Calculated properties

Ba2Ti2SnO8 (C2/m) was studied in LC-ωPBE, where its minimum optical phonon frequency ω_min at the Γ point (imaginary modes negative) equals -90.81 cm-1.
Within PET-MAD-S 1.6 (machine-learned potential), Ag2InLa4Zn (R-3m) is found to have a minimum optical phonon frequency ω_min at the Γ point (imaginary modes negative) of 42.84 cm-1.